Calculated properties

Compound	System	Theory	Remark	Minimum segregation energy over all sites, relative to a substitutional site in bulk W (negative if bound) [eV]
Cl at the Σ5 (210)[001] symmetric tilt grain boundary in bcc W	one solute atom per 0.90 nm²	DFT (r2SCAN)	this method missed its lab check	-3.38